amorphous indium-zinc oxide (1:1 In:Zn), In atom (bonded to 4 O and 1 H; to 5 O without the defect; 1.84 Å from the defect) at interstitial H (charge -1; as H on metal; nearest metals Zn at 1.7 Å, In at 1.8 Å, In at 3.1 Å, Zn at 3.1 Å and In at 3.3 Å) / DFT-r2SCAN (remark: not checked against measurements; a learned potential made the glass; usually not the lowest form at this charge; includes a lasting rearrangement of the glass; without the cell's charged background, about 0.2 eV higher per unit of positive charge; with the core hole its sign may differ) / initial-state ΔBE(In 1s) vs. the In mean in the defect-free film 0.03 eV / initial-state ΔBE(In 1s) vs. the same atom without the defect 0.17 eV
C interstitial at the asymmetric Σ17 (1 -5 5)/(-7 -1 1) grain boundary in bcc Mo (misorientation 61.9°), MLFF-screened site, rank 1 out of 64 counting from the most stable, areal solute concentration 0.71 atoms/nm² / DFT-r2SCAN (remark: not checked against measurements) / impurity segregation energy from the most stable site in the molybdenum bulk (negative if the impurity is bound) -2.29 eV
bare W(110), F atom (bonded to Mo, and to 2 W of the surface) of intact adsorbed MoF6, coverage 0.88 per nm² / PBEsol ΔSCF on r2SCAN+rVV10 geometries (remark: its lab check passed, but had no case like this; partly dissociated, with a bond stretched by over 18%; at best metastable, as a reacted form is lower) / Fermi-referenced F 1s XPS binding energy calibrated to a single measured peak 684.98 eV
the gas-phase dissociation SiHBrI⁺ → SiHBr + I⁺ / ωB97M-V//ωB97X-D3(BJ) (remark: not checked against measurements) / ΔE of dissociation at 0 K 4.60 eV
zinc-blende GaAs (space group F-43m), As on Ga's site next to O on As's site, in its lowest form at each charge / DFT-HSE06 / relaxation volume in charge state -1 with the Fermi level at the valence band maximum -14.0 Å³ / defect relaxation volume in charge state -1 at EF = E_CBM -32.9 Å³ / lower bound over defect orientations of the formation energy change per unit tensile biaxial strain in the (001) plane, charge -1, Fermi level at VBM 13 meV/% / largest (most positive) strain derivative of the formation energy among defect orientations, (001) biaxial tension, charge state -1, Fermi level at the valence band maximum 192 meV/% / strain derivative of the defect formation energy for uniaxial stress along [110] (tensile strain positive), charge state -1, EF at the VBM, minimum over defect orientations -21 meV/% / max. dE_f/dε over orientations (uniaxial stress ∥ [110], tensile ε > 0, q = -1, EF = E_VBM) 145 meV/%
surface reaction SiH3F_ads → SiH2F_ads + H_ads on NiSi(111), Ni/Si termination / optB88-vdW//rev-vdW-DF2 (remark: not checked against measurements) / reaction energy at infinite separation of the adsorbed species -1.16 eV
gaseous ICN⁺, doublet, cation of: cyanogen iodide / ωB97X-D3(BJ) / harmonic vibrational frequency of mode 1 of 4 (ascending order) 254 cm^-1 / harmonic vibrational frequency of mode 2 of 4 (ascending order) 302 cm^-1 / harmonic vibrational frequency of mode 3 of 4 (ascending order) 561 cm^-1 / harmonic vibrational frequency of mode 4 of 4 (ascending order) 2123 cm^-1
CH3OH surface species on an MoSi2(112) slab (tetragonal, Si-terminated) / optB88-vdW//rev-vdW-DF2 (remark: the same calculation in rev-vdW-DF2 missed its lab check on binding energies) / ΔG of adsorption at 200 °C and a pressure of 10 Pa, harmonic adsorbate model 0.50 eV / ΔG of adsorption at 300 °C and a pressure of 10 Pa, harmonic adsorbate model 0.74 eV / ΔG of adsorption at 400 °C and a pressure of 10 Pa, harmonic adsorbate model 0.97 eV
gas-phase reaction RuOF3 → RuOF2 + F / r2SCAN+rVV10//PBE0-D3(BJ) (remark: not checked against measurements; a ground state's spin is unsure) / heat of reaction, ΔH, at 298 K 341.2 kJ/mol
Al(CH3)Cl2 adsorbed on the (100) facet of RuAl with Al as the terminating layer / optB88-vdW//rev-vdW-DF2 (remark: the same calculation in rev-vdW-DF2 missed its lab check on binding energies) / ΔG of adsorption at 200 °C and a pressure of 10 Pa, harmonic adsorbate model -0.87 eV / ΔG of adsorption at 300 °C and a pressure of 10 Pa, harmonic adsorbate model -0.60 eV / ΔG of adsorption at 400 °C and a pressure of 10 Pa, harmonic adsorbate model -0.33 eV
binding of C2O4²⁻ to [Al(C2O4)(H2O)4]⁺ in water to give [Al(C2O4)2(H2O)2]⁻ and 2 H2O, ligand, in any protonation state: oxalate / ωB97M-V/C-PCM//B3LYP-D4 with no outer waters (remark: the same calculation in ωB97M-V/SMD missed its lab check) / log10 of the complex formation constant at 25 °C 29.5
(101)[010] STGB in rutile TiO2 / DFT-PBEsol (remark: not checked against measurements; may depend on the cell's size; a lower structure may exist) / grain-boundary energy, γGB 0.028 J/m^2
a-In–Ga–Zn–O with cation ratio In:Ga:Zn = 3:1:2, In atom (bonded to 5 O; 3.97 Å from the defect) at an O vacancy holding two H (charge 0; as two H on metals; the missing O was bonded to 2 In, 1 Ga and 1 Zn; nearest metals In at 2.1 Å, In at 2.1 Å, Ga at 2.3 Å, Zn at 2.8 Å and Ga at 3.3 Å) / LAK on r2SCAN geometries (remark: such values missed their lab check, which had only other elements; a learned potential made the glass; includes a lasting rearrangement of the glass) / ¹¹⁵In C_Q -218 MHz
NiCl2(10-14) surface, reaction Ni* + N2H4(g) → Ni(N2H4)* at a top Ni atom (originally bonded to 5 Cl), surface area of 1.44 nm² per cell / RPBE//r2SCAN+rVV10 (remark: not checked against measurements) / reaction energy of the ligand uptake step -0.74 eV
Pd2Si (space group P-62m) / RPBE (remark: not checked against measurements; the crystal distorts easily, so it may depend on the cell) / energy of formation of a Schottky defect per formula unit in the dilute limit 2.96 eV / exchange antisite (AB + BA) formation energy, defects far apart 3.21 eV / Pd Frenkel pair formation energy for well-separated defects 1.52 eV
clean TiN(100) surface, ordered monolayer of the phosphonic acid C11H25O3P (R-PO(OH)2 → RPO3H* + ½ H2, R = undecyl), 2-molecule cell, 3.2 molecules/nm² / BEEF-vdW on rev-vdW-DF2 geometries (remark: this kind of calculation missed its lab check; such changes were mostly too negative) / change in work function after coating (Δφ) 0.43 eV
P42/mnm phase of SnO2 containing 1.1×10²¹ niobium atoms per cm³ in place of 4.17% of its tin atoms, periodic charge-neutral doping, pristine r2SCAN lattice constants, SOC not included / LAK on r2SCAN geometries (remark: the same calculation in HSE06 missed its lab check; dopant states pin the Fermi level, so the carrier count is an estimate) / calculated ΔEg on doping (host-like band edges) 0.150 eV
isolated neutral He–Ba diatomic system, spin treatment: unrestricted, state: lowest found / scalar-relativistic MP2 (remark: unlike r2SCAN's) / net unpaired electron count at an internuclear distance of 0.1 Å 0.00 / net unpaired electron count at an internuclear distance of 0.2 Å 0.00 / net unpaired electron count at an internuclear distance of 0.25 Å 0.00 / net unpaired electron count at an internuclear distance of 0.3 Å 0.00 / net unpaired electron count at an internuclear distance of 0.7 Å 0.00 / net unpaired electron count at an internuclear distance of 0.8 Å 0.00
amorphous gallium-zinc oxide (1:1 Ga:Zn), Ga atom (neighbours O at 1.79, 1.83 and 1.86 Å; nearest metal Zn at 2.69 Å; 1.68 Å from the defect) with the most spin in its sphere at an O vacancy (charge +1; the missing O was bonded to 2 Ga and 1 Zn; nearest metals Ga at 1.7 Å, Ga at 1.9 Å, Zn at 2.6 Å, Zn at 2.8 Å and Ga at 3.3 Å) / DFT-r2SCAN (remark: a learned potential made the glass; it may ionize in a larger cell; this form is never the stable one in HSE06) / s-orbital spin population in the atom's PAW sphere 0.073 electrons / p contribution to the atom's net spin in its projector augmented-wave (PAW) sphere 0.080 electrons / d-orbital spin population in the atom's PAW sphere 0.011 electrons
self-trapped holes (a peroxide at charge +2) in amorphous In-Ga oxide (In:Ga = 3:1), on atoms within a few Å of an O site at the top of the valence band, originally bonded to Ga at 1.90 Å, In at 2.13 Å, In at 2.18 Å / HISS (remark: a learned potential made the glass; not checked against measurements, and a related check on crystals missed; a single hole may be bound too weakly; one site in one model; includes a lasting rearrangement of the glass) / effective electron–electron correlation energy U -0.66 eV
amorphous In-Ga-Zn oxide (In:Ga:Zn = 2:3:1), In atom (bonded to 5 O; 3.57 Å from the defect) at interstitial H (charge +1; as a hydroxyl; nearest metals Ga at 2.6 Å, In at 2.6 Å, Ga at 2.7 Å, In at 2.8 Å and In at 3.0 Å) / DFT-r2SCAN (remark: such values missed their lab check, which had only other elements; a learned potential made the glass) / ¹¹⁵In C_Q -200 MHz / quadrupolar asymmetry 0.41
CoSi2(111) without adsorbates, its outer trilayer consisting of one Co plane between two Si planes, surface Si atom (bonded to 3 Co, and to Cl and Mo of the adsorbate; 0.3 Å above the adsorbate-free surface's top heavy atom) beside reacted MoCl5 (split into Cl3Mo (on Co and Si), Cl (on Co and Si) and Cl (on Si)), θ = 0.91 nm⁻² / RPBE ΔSCF on r2SCAN+rVV10 geometries (remark: its lab check passed, but had no case like this; other products may be lower) / Fermi-referenced Si 2p3/2 XPS binding energy calibrated to a single measured peak 99.57 eV / XPS chemical shift of Si 2p3/2 from the substrate component 0.08 eV
an O dangling bond (backed by one Hf) near the interface of amorphous HfO2 on monolayer MoS2, 2.0 Å into the amorphous HfO2 from interface 1 / TASK (remark: one site in one model; shallow levels aren't counted) / ground-state charge for an electron chemical potential at the VBM of monolayer MoS2 1 e / ground-state defect charge q with εF at the monolayer MoS2 conduction-band minimum -1 e
Si3Ge:In (P-4m2, 12.5% of Ge sites, [In] = 1.5×10²¹ cm⁻³), ordered alloy, periodically repeated neutral dopants, lattice constants fixed at the undoped r2SCAN values, no SOC / DFT-r2SCAN (remark: not checked against measurements) / Fermi energy below the valence band edge for jellium doping of the pure host to the same hole density 0.428 eV